DFT results

CeH2CP2O6 [C2/m], at 600 K by r2SCAN+U → percentage of the inverse lifetime of heat-carrying phonons due to four-phonon collisions 16, percentage of κ_lat carried by phonon coherences 18
YAlSe3 [Cmc21] by r2SCAN+rVV10 → √⟨u²⟩ per Cartesian component for Y at 298 K 0.108 Å, √⟨u²⟩ per Cartesian component for Al at 298 K 0.111 Å, √⟨u²⟩ per Cartesian component for Se at 298 K 0.113 Å
CaAl2O4 [P21/m], Si substituting for Al, at (0.84, 0.25, 0.89), Wyckoff 2e, for the growth condition that minimizes the defect's E_f by r2SCAN with HSE06 band edges (remark: further charges may be stable) → midgap formation energy 0.61 eV
Sm9Ga4 [I4/m] by r²SCAN → energy above the convex hull 5 meV/atom
Sc2HfIr2 [P-3m1] by r²SCAN → main component V_zz of the EFG tensor at Hf 24.5 ×10²¹ V/m²
CoPt2 [Cmcm] by r2SCAN+SOC → magneto-crystalline anisotropy energy density K_MCA 5.81 MJ/m³, magnetocrystalline energy 1.5 meV per magnetic atom, magnetic anisotropy field H_K 18 T, hardness parameter κ 3.40, theoretical (BH)_max 126 kJ/m³
Zr5Ti4Ir4 [I4/m] by r²SCAN → interstitial electron count per f.u. 0.10
CoPO4 [C2221] by r2SCAN+U → rms displacement of Co along the a axis at 298 K 0.123 Å, √⟨u_b²⟩ of Co at 298 K 0.125 Å, rms displacement of Co along c at 298 K 0.140 Å, rms displacement of P along the a axis at 298 K 0.129 Å, √⟨u_b²⟩ of P at 298 K 0.115 Å, rms displacement of P along c at 298 K 0.129 Å
rutile TiO2 [P42/mnm], Ir substituting for Ti by r2SCAN with HSE06 band edges (remark: further charges may be stable) → no-phonon line energy for electron trapping by the defect in charge state +1 1.77 eV, reorganisation energy λ for electron capture by a centre of charge +1 0.53 eV, average phonon energy ⟨ħω⟩ for electron trapping at a defect of charge +1 81 meV, PL peak position for radiative electron capture by the +1 charge state 1.24 eV, PL band width W(300 K) for electron capture by the +1 state 0.51 eV
R-3c Al2O3(0001) on Fm-3m PbS(111) by r2SCAN+rVV10 with HSE06 band edges (remark: this method missed its lab check) → conduction-band edge of the film above that of the substrate 3.89 eV
CuZnAuF6 [C2/c] by r²SCAN → main component V_zz of the EFG tensor at Au -21.6 ×10²¹ V/m², η of the EFG at Au 0.40, absolute value of the nuclear quadrupole coupling constant of gold 286 MHz, highest NQR transition frequency for Au 147 MHz
I-Cu2WS4 [I-42m], W on S's site, in the growth that favours it most by r2SCAN+rVV10 with HSE06 band edges (remark: further charges may be stable) → E_form at the VBM (q = +3) 6.64 eV
NbAgAu2 [P4/mmm] by r²SCAN → main component V_zz of the EFG tensor at Au -3.81 ×10²¹ V/m², η of the EFG at Au 0.00, absolute value of the nuclear quadrupole coupling constant of gold 50.4 MHz, highest NQR transition frequency for Au 25.2 MHz
Ni2Pd5Cu [I4/mmm] by r2SCAN+SOC → magneto-crystalline anisotropy energy density K_MCA 0.12 MJ/m³, magnetocrystalline energy 0.041 meV per magnetic atom
Be2Ge2As3P [C2] by r²SCAN → rms displacement of Be along the a axis at 298 K 0.090 Å, √⟨u_b²⟩ of Be at 298 K 0.090 Å, rms displacement of Be along c at 298 K 0.090 Å, rms displacement of Ge along the a axis at 298 K 0.075 Å, √⟨u_b²⟩ of Ge at 298 K 0.077 Å, rms displacement of Ge along c at 298 K 0.077 Å
Cr2Pt9Ge [P4/mmm] by r²SCAN → main component V_zz of the EFG tensor at Cr 0.06 ×10²¹ V/m², η of the EFG at Cr 0.00, absolute value of the nuclear quadrupole coupling constant of chromium 0.203 MHz, highest NQR transition frequency for Cr 0.101 MHz
Fe3CoNi2 [Cmmm] by r2SCAN+SOC → Co orbital magnetic moment (spin quantization axis along a) 0.065 μ_B
LaSe2 [P21/c] by HSE06+SOC → Seebeck coefficient S of the undoped material in its most conductive direction at 300 K 598 uV/K
Li2V2SeS3 [P3m1] by HSE → calculated E_gap 1.1 eV
Cu4SiP8 [I41/a], H interstitial by DD-RSH-CAM → (-1/+1) charge transition level above the VBM 1.09 eV, (-1/+1) charge transition level below the CBM 0.69 eV
La5AuSe4 [Immm], 197Au Mössbauer spectrum by r2SCAN+rVV10 → Mössbauer quadrupole splitting of gold -2.65 mm/s, main component V_zz of the EFG tensor at Au -23.4 ×10²¹ V/m², η of the EFG at Au 0.67
Cd5TeSe4 [P3m1] by HSE06+SOC → intrinsic Seebeck coefficient along the c axis at 300 K -1092 uV/K, intrinsic Seebeck coefficient along the c axis at 600 K -598 uV/K, intrinsic Seebeck coefficient along the c axis at 900 K -430 uV/K
FeO3 [C2/m] by r2SCAN+U+rVV10 shifted to the HSE06 gap → refractive index in the long-wavelength limit 2.18, electronic contribution to the dielectric constant 4.89, refractive index at 589 nm 2.39, zero-frequency electronic birefringence Δn(0) 0.863, double refraction for 589 nm light 1.130, constringence 5.9
a-Ti0.7Al0.3O1.85/GaN gate stack by r²SCAN (remark: a learned potential made the glass) → insulator density 3.023 g/cc, relative permittivity of the insulating film at optical frequencies 3.773